Calculated properties

Task: estimate the r2SCAN with HSE06 band edges result for Ga on Ge's site in rutile GeO2 in P42/mnm (in the growth that favours it most, with chemical potentials relative to the elements of -3.57 eV for Ga and -3.25 eV for Ge) (remark: not checked against measurements).
Answer: formation energy E_f of the defect with charge -1 for a Fermi level at the top of the valence band 2.48 eV and formation energy with the Fermi level at midgap 0.60 eV